Computed values

Formula & Space group & Theory & Frequency of the lowest Γ-point optical mode (negative values denote imaginary frequencies) [cm^-1] & Average high-frequency dielectric constant & Optical absorption threshold at 10 per micron [eV] & Optical reflectivity at a wavelength of 589 nm [%] & n(589 nm) & Extinction coefficient at 589 nm \\
\hline
monoclinic potassium aurate & C2/m, monoclinic & DFT (PBEsol) & 91.78 & 4.205 & 3.447 & 17.25 & 2.420 & 0.026 \\